{"formula": "uncovered (111) face of iridium", "case": "surface Ir atom (bonded to 9 Ir, and to 2 C of the adsorbate; level with the adsorbate-free surface's top heavy atom; one of 2 alike) beside intact adsorbed benzotriazole, at a coverage of 0.98/nm²", "xc": "r2SCAN ΔSCF on r2SCAN+rVV10 geometries", "remark": "its lab check passed, but had no case like this", "core-level Ir 4f7/2 binding energy (from the Fermi level, calibrated to one measured line) [eV]": 60.49, "core-level Ir 4f7/2 binding-energy shift (relative to the substrate's own line) [eV]": -0.32, "initial-state part of the Ir 4f7/2 shift (relative to the substrate's own line) [eV]": -0.46, "final-state (screening) part of the Ir 4f7/2 shift (relative to the substrate's own line) [eV]": 0.14}